Crystal & Space group & Functional & Computed VBM–CBM gap [eV] \\
\hline
MgZnGeO$_4$ & Imma, No. 74 & DD-r2SCANH & 5.10 \\